Computed values

## MoH2Cp2 adsorbed on Mo(321)
rev-vdW-DF2 results
shortest bond from adsorbate Mo to surface Mo: 2.78 Å
shortest bond from adsorbate C to surface Mo: 2.16 Å
shortest bond from adsorbate H to surface Mo: 1.85 Å
longest C-C bond length within the adsorbate: 1.52 Å
longest Mo-C bond length within the adsorbate: 2.58 Å
longest Mo-H bond length within the adsorbate: 1.83 Å

## Mo(HF)(NH)F₃ on Mo/N-terminated β-Mo₂N(001)
rev-vdW-DF2 results
shortest bond from adsorbate Mo to surface Mo: 2.78 Å
shortest bond from adsorbate F to surface Mo: 2.11 Å
shortest bond from adsorbate N to surface Mo: 2.04 Å
longest Mo-F bond length within the adsorbate: 2.49 Å
F-H bond length within the adsorbate: 0.95 Å
Mo-N bond length within the adsorbate: 1.85 Å